DFT results

SnF (space group P6/mmm) by vdW-DF-cx -> mass density 4.86 g/cm³, electronic DOS g(EF) 0.023 per eV per atom
Ce3N4Te2Th (space group P4mm) by DFT-r2SCAN -> mass density 7.65 g/cm³, decomposition energy ΔEd (compound minus competing phases) 4 meV atom⁻¹, E_coh 6.02 eV per atom